According to GW (G0W0 from r2SCAN), monoclinic Ag2CO3 [P21/m] has a computed bandgap energy of 2.24 eV. In the lab, it shows a band gap of 2.5 eV (monoclinic).